Crystal & System & Functional & Remark & Result \\
\hline
an O vacancy near the interface of amorphous SiO2 on amorphous InGaZnO4 & 0.7 Å into the amorphous InGaZnO4 from interface 2 & HISS & one site in one model; one charge is only metastable; the glass itself may hold the carrier; the same calculation in HSE06 missed its lab check & transition level above valence band of amorphous InGaZnO4 (+1/0) 3.69 eV \\
oxygen vacancy near the a-Al2O3/a-InGaZnO4 interface & 2.4 Å from interface 1 in a-InGaZnO4, coordinated by 2 Ga and 1 Zn & HISS & one site in one model; a metastable level in HSE06; the glass itself may hold the carrier; the same calculation in HSE06 missed its lab check & transition level above valence band of amorphous InGaZnO4 (+1/0) 2.93 eV \\
interstitial-type H defect near the boundary of non-crystalline HfO2 on non-crystalline InGaZnO4 & d = 1.3 Å from interface 1 into a-HfO2, bonding: 1 O (q = +1), 2 Hf (q = -1) & HISS & one site in one model; one charge is only metastable; includes a wider rearrangement of the stack; its depth differs with its charge; the same calculation in HSE06 missed its lab check & transition level above valence band of amorphous InGaZnO4 (+1/-1) 4.35 eV \\